Calculated properties

r2SCAN-D4//ωB97X-D3(BJ) predicts that the gas-phase dissociative ionization e⁻ + IrF(CO)2 → Ir(CO)2 + F⁺ + 2 e⁻ (remark: not checked against measurements) has a 0 K thermochemical limit for the reaction of 22.51 eV.
PBE0-D3(BJ)//ωB97X-D3(BJ) gives the gas-phase ion-pair formation e⁻ + GaMe2(CH2SiMe3) → GaMe(CH2SiMe3)⁺ + CH3⁻ + e⁻ (remark: not checked against measurements) a 0 K thermochemical limit for the reaction of 8.80 eV.